Simulation summary

Y2OS2 (space group P21/c, no. 14), Br substitutional on S (5-fold site), 1 of 16 replaced; DFT-PBEsol (remark: doubtful: the moment doesn't fit the electron count, so bands are partly filled on this k-mesh); total spin moment ms of the cell: 0.809 Bohr magnetons; highest spin magnetic moment among all atomic sites: 0.036 Bohr magnetons
gamma-InSe (space group R3m, no. 160), Ta substitutional on Se (site 2 of 2), 1 of 14 replaced; GAM; total spin moment ms of the cell: 1 Bohr magnetons; highest spin magnetic moment among all atomic sites: 0.498 Bohr magnetons
KBaSb (space group F-43m, no. 216), Te substitutional on Sb, 1 of 8 replaced; DFT-r2SCAN (remark: doubtful: the k-mesh, or the interpolation on it, may be too coarse); total spin moment ms of the cell: 0.000 Bohr magnetons
K4Na2AsBi (space group P-6m2, no. 187), Sn substitutional on Bi, 1 of 4 replaced; r2SCAN+D3(BJ) (remark: doubtful: the moment doesn't fit the electron count, so bands are partly filled on this k-mesh); total spin moment ms of the cell: 1.141 Bohr magnetons; highest spin magnetic moment among all atomic sites: 0.429 Bohr magnetons